LuTiNO2 [I2_12_12_1, no. 24] by DFT-r2SCAN => hole mass (harmonic mean over directions) 0.867 m_e
Y3PdAg2 [P4/mmm, no. 123], fixed Y3PdZn2 cell by TPSS => density of states within about 0.2 eV of the Fermi level 0.750 states/eV per atom